Compound & Case & Method & Remark & Oxygen K-edge photoabsorption cross section at peak 1 of 2 [Mb] & O K-edge absorption cross section at the 2nd of 2 peaks [Mb] \\
\hline
a-InGaZnO4 cooled at a rate of 3 × 10¹² K/s & O atom (neighbours Zn at 1.98 Å (which has 4 O), In at 2.03 Å (4 O), In at 2.13 Å (6 O); 2.42 Å from the defect) at an O vacancy (charge +2; the missing O was bonded to 1 In, 1 Ga and 2 Zn; nearest metals Zn at 2.1 Å, Zn at 2.3 Å, In at 2.5 Å, Zn at 3.0 Å and Ga at 3.1 Å), broadening of 1 eV, energy axis shifted so the ZnO peak matches experiment & r2SCAN with a full core hole & not checked against measurements; a learned potential made the glass; includes a lasting rearrangement of the glass & 1.02 & 0.53 \\